Task: estimate the rev-vdW-DF2 result for GeS2 (I-42d) (+2.4% biaxial strain in the (110) plane, other dimensions held) (remark: doubtful: it relaxed to a cell whose proportions differ from the given one's by over 8%).
Answer: energy difference ΔE with respect to the unstrained lattice 5.886 meV/atom and half-trace of the in-plane stress tensor (compression negative) 1.592 GPa

Q: What does BEEF-vdW give for rock-salt tin monoselenide (uniaxial strain ∥ [110]: +2.4%, transverse dimensions constant)?
A: The energy difference ΔE with respect to the unstrained lattice is 3.838 meV/atom and the uniaxial stress (tension positive) is 1.753 GPa.

Task: estimate the GGA-PBEsol result for chalcopyrite BeGeN<sub>2</sub> (+0.8% (001) biaxial strain).
Answer: energy difference ΔE with respect to the unstrained lattice 1.138 meV/atom and half-trace of the in-plane stress tensor (compression negative) 2.684 GPa

Q: What does PET-OMat-S (machine-learned potential) give for Ca3WO6 (P21/c) (-1.2% biaxial strain in the (100) plane)?
A: The energy difference ΔE with respect to the unstrained lattice is 2.677 meV/atom and the half-trace of the in-plane stress tensor (compression negative) is -2.736 GPa.

Q: What does GGA-PBEsol give for magnesium aluminate spinel (Fd-3m) (-3% (110) biaxial strain)?
A: The energy difference ΔE with respect to the unstrained lattice is 22.05 meV/atom and the half-trace of the in-plane stress tensor (compression negative) is -12.22 GPa.

Task: estimate the DFT-LDA result for Sb<sub>2</sub>Se<sub>2</sub>Te (R-3m) (shear strain of +3% between the [11-20] and [0001] directions).
Answer: energy difference ΔE with respect to the unstrained lattice 3.132 meV/atom and shear stress 1.210 GPa

Task: estimate the PET-MAD-S 1.6 (machine-learned potential) result for BeCd<sub>3</sub>S<sub>2</sub>Se<sub>2</sub> (R3m) (-0.5% (10-10) biaxial strain).
Answer: energy difference ΔE with respect to the unstrained lattice 0.303 meV/atom and half-trace of the in-plane stress tensor (compression negative) -0.422 GPa

Q: What does GGA-PBEsol give for ordered Si<sub>1.5</sub>Ge<sub>0.5</sub>C<sub>3</sub> (Cm) (+1.5% (100) biaxial strain)?
A: The energy difference ΔE with respect to the unstrained lattice is 6.652 meV/atom and the half-trace of the in-plane stress tensor (compression negative) is 6.906 GPa.

Q: What does r2SCAN meta-GGA give for SrSiO3 (Pm-3m) (-1.5% uniaxial strain along [110])?
A: The energy difference ΔE with respect to the unstrained lattice is 3.074 meV/atom and the uniaxial stress (tension positive) is -6.509 GPa.

Q: What does Stillinger-Weber (force field) give for rhombohedral Cd4SSeTe2 (R3m, No. 160) (+1% equibiaxial strain in (0001))?
A: The energy difference ΔE with respect to the unstrained lattice is 1.780 meV/atom and the half-trace of the in-plane stress tensor (compression negative) is 0.943 GPa.

Q: What does DFT-LDA give for InGa<sub>5</sub>Sb<sub>6</sub> (R3) (+1% (0001) biaxial strain)?
A: The energy difference ΔE with respect to the unstrained lattice is 2.146 meV/atom and the half-trace of the in-plane stress tensor (compression negative) is 1.191 GPa.

Task: estimate the PET-OMat-S (machine-learned potential) result for Al3PSb2 (Imm2) (+3% biaxial strain in the (001) plane).
Answer: energy difference ΔE with respect to the unstrained lattice 12.67 meV/atom and half-trace of the in-plane stress tensor (compression negative) 2.443 GPa

Q: What does r2SCAN+D3(BJ)-ATM give for K<sub>3</sub>NaMoWO<sub>8</sub> (P3m1) (-0.5% uniaxial deformation along [11-20])?
A: The energy difference ΔE with respect to the unstrained lattice is 0.066 meV/atom and the uniaxial stress (tension positive) is -0.244 GPa.

Task: estimate the DFT-LDA result for Tl<sub>3</sub>In<sub>2</sub>Cl<sub>2</sub>Br<sub>3</sub> (Cm) (+1.2% (001) biaxial strain).
Answer: energy difference ΔE with respect to the unstrained lattice 0.611 meV/atom and half-trace of the in-plane stress tensor (compression negative) 0.257 GPa

Q: What does PET-OMat-S (machine-learned potential) give for ZrHfNbN<sub>3</sub> (P3m1) (-2.25% biaxial strain in (0001), no Poisson relaxation)?
A: The energy difference ΔE with respect to the unstrained lattice is 21.42 meV/atom and the half-trace of the in-plane stress tensor (compression negative) is -13.88 GPa.

Task: estimate the r2SCAN meta-GGA result for GaBNP (P3m1) (-1.5% (10-10) biaxial strain).
Answer: energy difference ΔE with respect to the unstrained lattice 7.702 meV/atom and half-trace of the in-plane stress tensor (compression negative) -6.952 GPa

Q: What does r2SCAN meta-GGA give for CdSnSiO5 (C2/c) (-2.4% uniaxial strain along [001])?
A: The energy difference ΔE with respect to the unstrained lattice is 4.204 meV/atom and the uniaxial stress (tension positive) is -4.660 GPa.

Task: estimate the BEEF-vdW result for Cs2PbCl2At2 (I4/mmm) (+2% uniaxial strain along [110], other dimensions held).
Answer: energy difference ΔE with respect to the unstrained lattice 1.363 meV/atom and uniaxial stress (tension positive) 0.484 GPa

Task: estimate the r2SCAN+D3(BJ) result for CdI2-type hafnium diselenide (-3.6% (0001) biaxial strain).
Answer: energy difference ΔE with respect to the unstrained lattice 32.61 meV/atom and half-trace of the in-plane stress tensor (compression negative) -6.121 GPa

Task: estimate the rev-vdW-DF2 result for sulfur (S) (C222<sub>1</sub>) (+1.5% (001) biaxial strain).
Answer: energy difference ΔE with respect to the unstrained lattice 0.265 meV/atom and half-trace of the in-plane stress tensor (compression negative) 0.357 GPa

Task: estimate the PET-OMat-S (machine-learned potential) result for MoO3 (P63) (+2.4% biaxial strain in the (10-10) plane).
Answer: energy difference ΔE with respect to the unstrained lattice 7.248 meV/atom and half-trace of the in-plane stress tensor (compression negative) 3.560 GPa

Task: estimate the EAM (force field) result for Ti2CuAl3 (R-3m) (+1.5% biaxial strain in the (11-20) plane) (remark: doubtful: it relaxed to a cell whose proportions differ from the given one's by over 8%).
Answer: energy difference ΔE with respect to the unstrained lattice 1.903 meV/atom and half-trace of the in-plane stress tensor (compression negative) 1.271 GPa

Task: estimate the GGA-PBEsol result for Cs<sub>2</sub>RbTlCl<sub>4</sub> (I4/mmm) (uniaxial strain ∥ [001]: +2%, transverse dimensions constant).
Answer: energy difference ΔE with respect to the unstrained lattice 1.363 meV/atom and uniaxial stress (tension positive) 0.638 GPa

Task: estimate the rMS-RPBEl result for Sr<sub>2</sub>ZrTiO<sub>6</sub> (C2/m) (-0.8% (001) biaxial strain).
Answer: energy difference ΔE with respect to the unstrained lattice 1.759 meV/atom and half-trace of the in-plane stress tensor (compression negative) -2.365 GPa